{"formula": "AlTiZrHfN", "sg": "Pmma", "case": "superlattice, 2/2 stacking", "xc": "PBEsol", "electronic DOS in a window of about ±0.4 eV centered on the Fermi energy [states/eV per atom]": 0.568}
{"formula": "ordered Mg₀.₅Cd₀.₅Te", "sg": "P4/mmm", "xc": "HSE06", "electronic DOS in a window of about ±0.4 eV centered on the Fermi energy [states/eV per atom]": 0.251}
{"formula": "Fe₂NbMg", "sg": "Fm3̄m", "xc": "r2SCAN", "electronic DOS in a window of about ±0.4 eV centered on the Fermi energy [states/eV per atom]": 1.063, "near-E_F spin polarization [%]": -42.53, "max. atomic spin moment m_s [Bohr magnetons]": 2.899}
{"formula": "BiSc₃SbTe", "sg": "P2/m", "case": "superlattice, 1/1 stacking", "xc": "PBEsol", "electronic DOS in a window of about ±0.4 eV centered on the Fermi energy [states/eV per atom]": 0.436}